Calculated properties

compound; space group; functional; net magnetic moment [μB per atom]
CaTa2Ru3; P-3m1; r2SCAN; 0.00
Cu2ZnSiTe4; I-4; r²SCAN+rVV10; 0.00